First-principles data

We ran r²SCAN on the (10-17) surface of Nd4Ti3O12 in R-3 and found that its γ_surf is 1.22 J m⁻².